DFT results

Formula; System; Theory; Remark; Shift of the electron Schottky barrier at the upper interface relative to the unmodified interface [eV]
a shorted capacitor of polar (Pca21) Hf0.5Zr0.5O2 (001) between W(110) electrodes; 8 cation planes thick, ordered alloy, bcc W strained to fit the film, abrupt single-domain model, polarization counted from cubic fluorite, with Ta in place of the metal of the electrode's first plane at its top interface, polarized away from the top interface; PBEsol on r2SCAN+rVV10 geometries; not checked against measurements; -0.16